With r²SCAN, we obtain for the (001) surface of ZrFe2Si2 [I4/mmm] (no spin) a workfunction of 3.3 eV.
With r²SCAN, we obtain for LiHf2Re [Fm-3m] a shear modulus of 44 GPa and a tensile modulus of 121 GPa.
With r²SCAN, we obtain for CuHf4Ru [P4/mmm] an enthalpy of formation of -0.3 eV per atom.
With r²SCAN, we obtain for Ba3O6W [Fm-3m] a magnetization M of 0.0 μB/atom.
With r²SCAN, we obtain for Sr7Mn4O15 [P21/c] a density of 5.26 g/cm^3 and a cohesive energy of 5.37 eV per atom.
Calculations on a brownmillerite In2O5Sr2(010) slab with HSE06, as a correction to r2SCAN+rVV10 (remark: about 1.2 eV less on a face of like energy) yield an ionisation potential at the HSE06 level of 6.22 eV and a depth of the HSE06 conduction band minimum below the vacuum level of 3.90 eV.
With r2SCAN+rVV10, we obtain for Ag2Au3 [P4/m] a density of 15.70 g/cm^3, a ΔE vs. competing phases of 0 meV atom⁻¹, a cohesive energy of 3.63 eV per atom and a density of states at the Fermi level of 0.25 per eV per atom.
With r²SCAN, we obtain for Bi2CdSn [I-42d] an enthalpy of formation of 0.0 eV per atom.
Calculations on the (113) surface of Pd6InBi [P4/mmm] with r²SCAN yield a specific surface energy of 1.3 J/m2.
Calculations on the neutral V(O) defect in brownmillerite GaO5ScSr2 (O-rich) with r²SCAN yield a ΔE_f of 4.6 eV.
With TDDFT on the F centre (PBE0, in an embedded cluster), we obtain for antifluorite K2O a TDDFT ⟨E_abs⟩ of the F center of 2.61 eV, a lowest F-center absorption energy (TDDFT) of 2.61 eV and an energy splitting ΔE of the F center's optical absorption band in TDDFT of 0.00 eV.
With r²SCAN, we obtain for a HgIn4P4S(11-20) slab [R3m] an ionization energy of 5.5 eV.
With derived from a search for surface states (r2SCAN), we obtain for CuCdAlTe3 [C2221] (remark: may differ on a face or cut of like energy) a fraction of the bulk semilocal band gap retained at the surface of 100 %.
Calculations on the (10-2) surface of Sc2Ge2O7 [P21/c] with r²SCAN yield a specific surface energy of 0.9 J/m2.
With r2SCAN+rVV10, we obtain for Cd2PbSm [P4/mmm] a particle elongation (Gibbs–Wulff construction) of 1, a flatness of the Wulff construction of 1.166, a fraction of the Wulff shape covered by the predominant {hkl} family of 29 %, a surface energy weighted by Wulff facet area fractions of 1.01 J/m2, an energy of formation for a particle 5 nanometres in size of -0.250 eV per atom and a sphericity of the Wulff shape of 0.96.
Calculations on afwillite (Ca3Si2O6(OH)2·2H2O) with r2SCAN+rVV10 yield a density of 2.70 g/cm^3, a ΔE vs. competing phases of -6 meV atom⁻¹ and a cohesive energy of 5.19 eV per atom. In experiments on it, the density is 2.647 g/cm³ (afwillite, powder).
With r²SCAN, we obtain for a LaN2Nb(110) slab [Pnma] a workfunction of 2.9 eV.
With G₀W₀@r2SCAN (with r2SCAN's spin-orbit coupling added), we obtain for MgO5Zr2 [Cmcm] a calculated direct QP gap (G₀W₀+SOC) of 7.01 eV and a calculated difference between the direct and fundamental band gaps (G0W0+SOC) of 0.12 eV.
Calculations on an Ag2In2Sr(113) slab [Pnma] with r²SCAN yield a specific surface energy of 0.7 J/m2.
With r2SCAN+rVV10, we obtain for Au2HgSr2 [P4/mbm] an enthalpy of formation of -0.7 eV per atom.
Calculations on YAG (Y3Al5O12) [Ia-3d] with r2SCAN+U ΔSCF yield a Stokes shift of the Ce³⁺ emission of 0.33 eV.
With HSE, we obtain for Sb3Te6Y [P2_1/m] a calculated bandgap of 0.7 eV.
With r²SCAN, we obtain for Pd2ZrGe [P63/mmc] an enthalpy of formation of -0.7 eV per atom.
Calculations on the (001) surface of LiZn2AlSe4 [I-42m] with r²SCAN yield a specific surface energy of 0.6 J/m2.
With r²SCAN, we obtain for AsLaO3 [P2_1/m] a STH binding energy of 0.41 eV.
Calculations on Ca2AlNbO6 [Fm-3m] with HSE yield a calculated min. direct gap of 4.53 eV.
Calculations on a C2SiZr4(023) slab [Cmcm] with r2SCAN+rVV10 yield a workfunction of 3.6 eV.
With r²SCAN, we obtain for the (101) surface of Pd13B2 [P-1] a specific surface energy of 1.7 J/m2.
Calculations on Ba3In2P4 [C2/c] with HSE yield a calculated bandgap of 1.8 eV.
Calculations on a Ba2CoO5Y(10-2) slab [P2_1/c] with r2SCAN+U yield a H adsorption energy at an anion site of -1.68 eV.
Calculations on C2HfNb [R-3m] with GGA-PBEsol yield a shear modulus of 209 GPa and a tensile modulus of 504 GPa.
Calculations on OZr2 [P312] with r2SCAN+rVV10 yield a shear modulus of 86 GPa and a tensile modulus of 220 GPa.